Computed values

We ran optB88-vdW on Ba$_{2}$SrCu$_{3}$As$_{3}$ (R32, rhombohedral) (67% unlike-species pairs, R32 ordering) and found that its calculated energy band gap is 0.0 eV.
We ran DFT-PBEsol on YHfFe$_{2}$CGe$_{2}$ (Cm, monoclinic) and found that its near-Fermi-level density of states (DOS, window half-width ≈ 0.2 eV) is 0.505 states/eV per atom.
When Zr$_{4}$PdPtNi$_{2}$Si$_{4}$ (Pm, monoclinic) is calculated with TPSS (remark: doubtful: it includes the strain energy of another functional's geometry), the heat of formation is -0.8 eV atom⁻¹.
When Mo$_{6}$AgSe$_{8}$ Chevrel phase is calculated with OFR2, the calculated energy band gap is 0.0 eV. When Mo6AgSe8 (R-3) is measured, the band gap is 0 eV (Chevrel phase, a metal, no gap).
We ran DFT-PBEsol on potassium hexafluoroaluminate (I4/m, tetragonal) and found that its mean atomic volume is 15 Å^3/atom.
We ran rev-vdW-DF2 on Ru$_{5}$CoAl$_{6}$ (Cmmm, orthorhombic) and found that its near-Fermi-level density of states (DOS, window half-width ≈ 0.4 eV) is 0.732 states/eV per atom.
When SrCu2O3 (Cmmm) (+1.2% shear strain between [001] and [010]) is calculated with DFT (r2SCAN), the average nearest-neighbor distance is 2.017 Å, the minimum distance from O to its nearest neighbors is 1.895 Å and the maximum first-shell O–neighbour separation r$_{max}$ is 1.967 Å.
We ran optB88-vdW on MoPO5 (No. 15) (at 4 GPa) and found that its magnetization M is 0.1 μ_B/atom.
We ran PET-OMat-S (machine-learned potential) on EuLiP (P63/mmc) and found that its mean atomic volume is 21 Å^3/atom.
When Ca$_{2}$Ir$_{3}$As$_{4}$ (P4mm, tetragonal) (in the Ca$_{2}$Co$_{3}$As$_{4}$ lattice) is calculated with DFT (r2SCAN), the near-Fermi-level density of states (DOS, window half-width ≈ 0.2 eV) is 0.351 states/eV per atom.
When K$_{2}$CuAuI$_{6}$ (I4/mmm, tetragonal) is calculated with EV93, the directional harmonic mean hole mass ⟨1/m$_{h}$*⟩⁻¹ is 0.296 m₀ and the median optical excitation energy is 1.229 eV.
When ordered Nb$_{3}$Ga$_{0.5}$Al$_{0.5}$ (P$\bar{6}$m2, hexagonal) is calculated with v2-sregTM, the near-Fermi-level density of states (DOS, window half-width ≈ 0.2 eV) is 1.339 states/eV per atom.
When MgHg$_{5}$Se$_{2}$Te$_{4}$ (P3m1, trigonal) is calculated with DFT-PBEsol, the Voigt–Reuss–Hill shear modulus is 12.71 GPa, the isotropic Young's modulus in the Voigt–Reuss–Hill (VRH) scheme is 34.71 GPa, the elastic modulus C$_{11}$ is 61.23 GPa, the elastic modulus C$_{12}$ is 37.51 GPa, the elastic modulus C$_{13}$ is 29.47 GPa and the elastic modulus C$_{33}$ is 71.57 GPa.
When Zr$_{6}$CN$_{4}$O (C2, monoclinic) (+1.5% equibiaxial strain in (001)) is calculated with DFT-PBEsol, the near-Fermi-level density of states (DOS, window half-width ≈ 0.4 eV) is 0.311 states/eV per atom, the strain energy E$_{s}$ is 7.398 meV atom⁻¹ and the average of the two in-plane principal stresses (tension taken as positive) is 6.433 GPa.
When copper indium oxide (C2, monoclinic) (in the CuGaO$_{2}$ lattice) is calculated with DFT (r2SCAN), the near-Fermi-level density of states (DOS, window half-width ≈ 0.2 eV) is 0.154 states/eV per atom.
When ordered Al$_{0.875}$In$_{0.125}$N (P$\bar{3}$m1, trigonal) is calculated with HSE03, the calculated E$_{g}$ (direct) is 5.047 eV and the median optical excitation energy is 9.994 eV.
We ran r2SCAN+D3(BJ) on C$_{8}$H$_{10}$N$_{14}$O$_{4}$ (P$\bar{1}$, triclinic) (+2% equibiaxial strain in (001)) (remark: doubtful) and found that its CBM effective mass is 4.19 m₀.
We ran mTASK on 2H-tungsten diselenide (P6$_{3}$/mmc, hexagonal) ([1$\bar{1}$00]–[11$\bar{2}$0] shear strain: +3.38%) (remark: doubtful) and found that its CBM effective mass is 0.56 m₀.
When YSc$_{2}$In$_{2}$N$_{5}$ (Immm, orthorhombic) is calculated with DFT-PBEsol, the calculated energy band gap is 1.0 eV.
When Cr$_{6}$AlP (Pm$\bar{3}$, cubic) is calculated with HSEsol, the calculated energy band gap is 0.0 eV.
We ran DFT-PBEsol on Hf3FeCo2 (P-3m1) (+4.5% shear strain between [11-20] and [1-100]) and found that its magnetization M is 0.3 μ_B/atom.
When CeYLi$_{4}$In$_{2}$ (P4/mmm, tetragonal) is calculated with DFT-PBEsol, the mean atomic volume is 20 Å^3/atom.
We ran DFT-PBEsol on Ba$_{2}$SrRuSe$_{6}$ (R$\bar{3}$, rhombohedral) and found that its theoretical density is 5.587 g/cm³, its average nearest-neighbor distance is 2.678 Å, its lattice constant a is 7.832 Å, its lattice constant c is 15.73 Å and its average first-shell bond length around the Se site is 2.481 Å.
When MgIrNiGa (F$\bar{4}$3m, cubic) is calculated with DFT (r2SCAN), the calculated energy band gap is 0.0 eV.